Task: estimate the r²SCAN result for substitutional Mn on the Cu site in cuprite (copper(I) oxide) (substitution level 1/32).
Answer: a 4.258 Å, ⟨dNN⟩ (dopant site, 2-fold coordination) 1.899 Å and relative variation of the volume per atom 0.740 %

Task: estimate the PET-OMat-S (machine-learned potential) result for a neutral vacancy on the Zn sublattice (site 5 of 5) in ordered Mg0.375Zn0.625S (Pm) (relative to the pure elements, supercell of 32 atoms).
Answer: energy of formation 4.03 eV

Q: What does PBEsol give for Ti2TaWN2 (P4mm)?
A: The mean density of states in a window of roughly ±0.2 eV centred on EF is 0.780 states/eV per atom, the Voigt–Reuss–Hill shear modulus is 114.6 GPa, the isotropic Young's modulus in the Voigt–Reuss–Hill (VRH) scheme is 296.5 GPa, the elastic stiffness constant C11 is 435.5 GPa, the elastic stiffness constant C12 is 187.8 GPa and the elastic stiffness constant C13 is 166.7 GPa.

Task: estimate the PBEsol result for a (001)-oriented surface of manganese disulfide (MnS2) (Pa-3) (8.2 Å thick) (remark: doubtful).
Answer: mean density of states in a window of roughly ±0.2 eV centred on EF 0.461 states/eV per atom, spin polarisation in the vicinity of the Fermi level -3.07 % and largest local magnetic moment (spin contribution) 2.686 μ_B

Task: estimate the PW91 result for a (100)-oriented surface of ordered Mg0.5Zn0.5O (Pmn21) (8.2 Å thick) (remark: doubtful: it includes the strain energy of another functional's geometry).
Answer: surface energy γ 1.31 J/m²

Task: estimate the PBEsol result for the (11-20) surface of ThAg2 (P6/mmm) (9.6 Å film).
Answer: mean density of states in a window of roughly ±0.2 eV centred on EF 1.066 states/eV per atom

Task: estimate the PBE result for TiWO5 (Pmn21).
Answer: lowest zone-centre optic mode frequency (negative when imaginary) 23.60 cm⁻¹

Task: estimate the PBE+D3(BJ) result for a sheet of Sb2SeTe2 (R3m) (2 layers) (remark: doubtful).
Answer: electron affinity χ 4.41 eV

Task: estimate the PBEsol result for a (010)-oriented surface of ordered In0.5Ga0.5Sb (Cm) (5.7 Å thick).
Answer: work function φ 4.35 eV

Task: estimate the rev-vdW-DF2 result for Br substituting for Te (site 3 of 3) in Mo4S4SeTe3 (P3m1) (1 in 9) (remark: doubtful).
Answer: total magnetization of the cell 0.369 μ_B and largest local magnetic moment (spin contribution) 0.078 μ_B

Task: estimate the PBEsol result for the (100) surface of In2GaAs3 (I-4m2) (8.4 Å film).
Answer: surface energy γ 0.57 J/m²

Q: What does HSE06@PBE give for InGa2Al3P3As3 (Cm)?
A: The calculated bandgap is 2.08 eV.

Q: What does rev-vdW-DF2 give for substitutional Nb on the W site (site 3 of 3) in TaW3S8 (Pmm2) (substitution level 1/6)?
A: The mean density of states in a window of roughly ±0.4 eV centred on EF is 0.407 states/eV per atom.

Q: What does LDA give for a neutral Cl interstitial in rock-salt CsCl (Fm-3m) (32-atom cell, Cs-rich) (remark: doubtful: it includes the strain energy of another functional's geometry)?
A: The energy of formation is 5.27 eV.

Task: estimate the PBEsol result for a neutral Al-on-As antisite in ordered Ga0.75Al0.25As (I222) (referenced to the elemental phases, 32 atoms per supercell, biaxial ε∥ = +0.5% in (100)) (remark: doubtful).
Answer: energy of formation 2.52 eV

Q: What does LDA give for a (11-20)-oriented surface of TaWN2 (P3m1) (9.0 Å thick)?
A: The mean nearest-neighbour (NN) spacing is 1.990 Å, the distance between the top and bottom atomic planes of the slab is 7.968 Å and the smallest interatomic separation is 1.895 Å.